Computed values

| formula | space group | theory | mean atomic volume [Å³/atom] |
|---|---|---|---|
| Ba4Sr3Ca4 | C2/m, monoclinic | DFT-r2SCAN | 53.6 |
| CeAuBr6 | C2/m, monoclinic | r2SCAN+rVV10 | 32.8 |
| Ca2PtAl3 | R-3m | DFT-r2SCAN | 19.7 |
| V2RhPt5 | Amm2, orthorhombic | DFT-r2SCAN | 14.5 |